First-principles data

[r2SCAN] CuAl₂ (θ phase) (211) twin boundary with Pd on Cu sites, solute swapped for a Cu atom 0.5 Å from the plane of the boundary, one per 0.74 nm² of boundary area (remark: not checked against measurements): segregation energy from a substitutional site in bulk CuAl2 (negative if bound) = -0.17 eV
[r2SCAN] Ta4N3 in I4/mmm, interstitial Au, vacancy-ordered rock-salt structure: Bader charge of Au = -1.26 e, magnetic moment of Au = 0 μB, relaxation volume = 18.9 Å³, shortest Au-Ta distance = 2.44 Å, shortest Au-N distance = 3.07 Å
[HSE06] N-decorated O vacancy near the interface of amorphous HfO₂ on amorphous SiO₂, d_int = 5.5 Å (in a-HfO₂, from interface #1) (remark: one site in one model): net spin moment (charge state -1) = 0.00 μB, length of the N atom's shortest bond, to Hf (charge state -1) = 2.002 Å, intrinsic atomic orbital (IAO) charge of the N atom (charge state -1) = -0.82 e
[HSE06 on r2SCAN geometries] amorphous In-Ga-Zn-O (In:Ga:Zn = 2:1:3), O atom (bonded to 4 In; 3.98 Å from the defect) at an O vacancy with one H 3.7 Å away (charge +1; as H on metal; the missing O was bonded to 3 In and 2 Zn; the metals nearest to the vacant site are Zn at 2.2 Å, In at 2.2 Å, In at 2.3 Å, In at 2.5 Å and Zn at 2.5 Å) (remark: such values missed their lab check; a learned potential made the glass): quadrupole coupling C_Q of ¹⁷O = -2.36 MHz
[harmonic transition-state theory on optB88-vdW//rev-vdW-DF2] the reaction Ti(N(CH3)2)4* → Ti(N(CH3)2)3* + N(CH3)2* on Si-terminated C54-TiSi2(111) precovered with 5.5 I per nm², 1.82 nm² cell (remark: the same calculation in rev-vdW-DF2 missed its lab check on clean surfaces' barriers; the barrier may be too high, as the path starts above the reactants' lowest state; the layer rearranges into a higher form than its reference, and a lower one may exist; any barrier to entering the layer is left out; may be too fast, as any rise to the separated fragments isn't counted): log10 of the reaction probability per collision from the gas (300 °C, if the layer doesn't block it) = -4.1
[r2SCAN+rVV10] Ru(0001), with a quarter layer of O in hcp hollows (2×2), band of the skeletal bend at N bonded to two C, Ru and Ti (mixed with the Ti-N stretch of N bonded to two C, Ru and Ti; the higher in wavenumber of 2 such; one mode per cell) at the reacting site after the step Ti(NMe2)4 → Ti(NMe2)3* + NMe2*, 1.0 nm² cell (remark: such values missed their lab check in r2SCAN+rVV10; the product may have lower forms): harmonic wavenumber = 506 cm-1, harmonic wavenumber with D in place of H = 457 cm-1
[LAK on r2SCAN geometries] InP (F-43m) with Sb on 1.56% of the P sites (3.1×10²⁰ cm⁻³), periodic array of neutral dopants, at the undoped r2SCAN+rVV10 lattice, no spin-orbit coupling (remark: not checked against measurements): band velocity relative to the undoped band's (corrected for the array's band folding, conduction band, at the level that one electron per dopant would reach) = 1, spectral weight kept by the unfolded band (conduction band, at the level that one electron per dopant would reach) = 98 %, share of the band on Sb (conduction band, at the level that one electron per dopant would reach) = 0.3 %, share of the band on the replaced atom before doping (conduction band, at the level that one electron per dopant would reach) = 0.6 %
[r2SCAN+rVV10//rev-vdW-DF2] Nb(CH₃)₃Cl₂ on Si-terminated NbSi₂(101̄2) with 7.8 Cl atoms per nm² preadsorbed, 1.53 nm² of surface per periodic cell (remark: the same calculation in rev-vdW-DF2 missed its lab check on clean surfaces; the surface itself rearranges; an adsorbed state may be short-lived; the layer has a lower arrangement that the search missed): adsorption energy (negative if bound) = -0.52 eV
[PBEsol (partly with r2SCAN force constants) + T-matrix and Boltzmann transport] alpha-Al2O3 in R-3c, Bi on Al's site, charge +2, no free-carrier scattering, 1e20 defects/cm³ (remark: the same calculation in r2SCAN missed its lab check on dopants that give free carriers; the defect's scattering is probably a little low): mean phonon-defect scattering rate from the force-constant change alone (2 THz) = 0.42 ns⁻¹, mean phonon-defect scattering rate from the force-constant change alone (3 THz) = 2.3 ns⁻¹, mean phonon-defect scattering rate from the force-constant change alone (4 THz) = 8.4 ns⁻¹, mean phonon-defect scattering rate from the force-constant change alone (6 THz) = 82 ns⁻¹, mean phonon-defect scattering rate from the force-constant change alone (8 THz) = 130 ns⁻¹, mean phonon-defect scattering rate from the force-constant change alone (12 THz) = 160 ns⁻¹
[PBEsol on r2SCAN+rVV10 geometries] a shorted capacitor of tetragonal (P4mm) PbZr0.5Ti0.5O3 (001) between TiN(001) electrodes, 16 cation planes thick, ending in (Zr,Ti)O2 below and PbO above, ordered alloy, rock-salt TiN strained to fit the film, abrupt single-domain model, at the top electrode (remark: the same calculation in r2SCAN+rVV10 missed its lab check; the electrode is strained by up to 5.5%; sensitive to spin; a band edge may be pinned at the Fermi level; carriers spilled into the film in r2SCAN+rVV10, so barriers and fields reflect a pinned band edge, not the interface; electrons in the film probably pin an interface's barrier; includes any change in the interface's bonding): change in the electron barrier on polarization switching (pointing away from the electrode minus toward it) = -0.21 eV
[r2SCAN ΔSCF on HSE06 geometries] amorphous Al₂O₃ on the (001) surface of bixbyite In₂O₃, added Cl atom (bonded to 4 In at 2.43 to 2.79 Å; 2.5 Å into the bixbyite In2O3 from the interface) at an O vacancy with added Cl (charge +1; 2.5 Å into the bixbyite In2O3 from the interface) in a stack (remark: atoms' shifts narrowly missed their lab check; one small model of the interface; includes a wider rearrangement of the stack): core-level Cl 2p3/2 binding energy (from the valence band maximum of bixbyite In2O3, calibrated to one measured line) = 197.71 eV
[RPBE on r2SCAN+rVV10 geometries] one Cs atom on defect-free freestanding single-layer 1T-PtS₂ (remark: the same calculation in r2SCAN+rVV10 missed its lab check): binding energy (at its deepest site, against the free atom, positive if bound) = 1.77 eV, energy relative to the free atom (at the transition state for passing through) = 6.19 eV
[RPBE] B in fcc Ir (at the Σ5 (001) twist GB), 1.35 solutes per nm² of boundary (remark: the same calculation in r2SCAN missed its lab check): segregation energy from its most stable site in bulk Ir (negative if bound) (most stable site) = -1.25 eV
[harmonic transition-state theory on rev-vdW-DF2] SiH₃Cl* → SiH₃* + Cl* over RuSi(110) in the CsCl structure type, Ru/Si-terminated, carrying 3.1 PF₃/nm², 0.97 nm² of surface per periodic cell (remark: this method missed its lab check on clean surfaces' barriers; it may split as it lands; the barrier may be too high, as the path starts above the reactants' lowest state): log10 of the forward rate constant in s⁻¹ (200 °C) = 4.9, log10 of the forward rate constant in s⁻¹ (300 °C) = 6.3, log10 of the forward rate constant in s⁻¹ (400 °C) = 7.2
[HSE06] 4H-SiC, Mg(Si)–Mg(Si) pair, lowest formation energy configuration for each q (remark: the spin is unsure; not checked against measurements): relaxation volume (charge +1, Fermi level at the valence band top) = 15.1 Å³, relaxation volume (charge +1, Fermi level at the conduction band bottom) = 15.5 Å³, slope of the formation energy with tensile biaxial strain in the (001) plane (charge +1, Fermi level at the valence band top) = -419 meV/%, slope of the formation energy with tensile strain under uniaxial stress along [100] (charge +1, Fermi level at the valence band top, minimum over orientations) = -169 meV/%, slope of the formation energy with tensile strain under uniaxial stress along [100] (charge +1, Fermi level at the valence band top, maximum over orientations) = -160 meV/%
[HSE06] C_Si defect near the polar-face SiO₂/4H-SiC interface, amorphous SiO₂ on 4H-SiC(0001̄) (C face), interface no. 2, 1.3 Å from the interface into the SiO₂, site with 4 O nearest neighbours (remark: one site in one model; this method missed its lab check): effective correlation energy U (charge +1) = -0.20 eV
[r2SCAN+rVV10] zinc-blende CdTe in F-43m, F on Te's site: distance from the F atom to its nearest neighbour, Cd (charge +1) = 2.21 Å, displacement of the F atom from the lattice site (charge +1) = 0.89 Å, distance from the F atom to its nearest neighbour, Cd (charge -1) = 2.23 Å, displacement of the F atom from the lattice site (charge -1) = 1.22 Å
[r2SCAN] Sb_Ti-doped TiO₂ anatase (I41/amd) at 6.25% Ti-site occupancy (1.8×10^21 cm^-3), neutral dopants in a periodic supercell, undoped r2SCAN lattice parameters (remark: not checked against measurements): mean linear lattice strain if the cell were freed = 0.346 %, lattice strain along c if the cell were freed = -0.022 %, lattice strain perpendicular to c if the cell were freed = 0.530 %, linear lattice strain per dopant density = 1.89 Å³, theoretical change in the band gap from the dopants' lattice strain alone = -0.035 eV
[LAK on r2SCAN geometries] reduced-density amorphous InGaZnO₄ (ρ = 5.24 g cm⁻³), Zn atom (bonded to 4 O; 3.59 Å from the defect) at an O vacancy with one H 2.3 Å away (charge +1; as H on metal; the missing O was bonded to 1 In, 1 Ga and 1 Zn; the metals nearest to the vacant site are In at 2.1 Å, Zn at 2.4 Å, Ga at 3.3 Å, In at 3.5 Å and Zn at 3.7 Å) (remark: such values missed their lab check; a learned potential made the glass; includes a lasting rearrangement of the glass): quadrupole coupling C_Q of ⁶⁷Zn = -31.3 MHz
[DD-PBE0 on r2SCAN geometries] an extra Rh atom in amorphous ZnSnO3, mean over cells' lowest sites (remark: not checked against measurements; a learned potential made the glass; charge or spin leaves the guest in some cells; an electronic state is unsure; a charge between them is left out, as it didn't stay on the guest): transition level above valence band (+3/-1) = 2.73 eV
[DD-r2SCAN] Si, In(Si)–Feᵢ pair, lowest formation energy configuration for each q: relaxation volume (charge +1, Fermi level at the valence band top) = 17.0 Å³, relaxation volume (charge +1, Fermi level at the conduction band bottom) = 14.3 Å³, slope of the formation energy with tensile biaxial strain in the (001) plane (charge +1, Fermi level at the valence band top, minimum over orientations) = -146 meV/%, slope of the formation energy with tensile biaxial strain in the (001) plane (charge +1, Fermi level at the valence band top, maximum over orientations) = -107 meV/%, slope of the formation energy with tensile strain under uniaxial stress along [110] (charge +1, Fermi level at the valence band top, minimum over orientations) = -78 meV/%, slope of the formation energy with tensile strain under uniaxial stress along [110] (charge +1, Fermi level at the valence band top, maximum over orientations) = -22 meV/%
[r2SCAN] monoclinic HfO₂ in P2₁/c, monoclinic, S(O)–Hᵢ pair, O site in a shell of 3 Hf, mean radius 2.08 Å, charge states 0 and -1 with net moments of 1 μB and 0 μB respectively (remark: one charge is never the lowest (negative U); such values missed their lab check): relaxation energy (charge 0, from the geometry of charge -1) = 1.33 eV, Huang Rhys factor (charge 0, from the geometry of charge -1) = 46, effective phonon energy (charge 0, along the 0/-1 configuration coordinate) = 24 meV, relaxation energy (charge -1, from the geometry of charge 0) = 1.78 eV, Huang Rhys factor (charge -1, from the geometry of charge 0) = 56, effective phonon energy (charge -1, along the 0/-1 configuration coordinate) = 28 meV
[r2SCAN] Pd2Si in P-62m, Fe on Si's site, the lowest of the inequivalent sites, rich limits set by the pure elements or spontaneous vacancies, ignoring other compounds (remark: not checked against measurements): solution energy (Pd-rich, Fe from bulk Fe) = -0.18 eV, solution energy (Si-rich, Fe from bulk Fe) = 1.90 eV
[rev-vdW-DF2] the reaction NH* + O* → OH* + N* on Pt(111) (remark: this method missed its lab check): activation barrier from the separately adsorbed reactants = 1.56 eV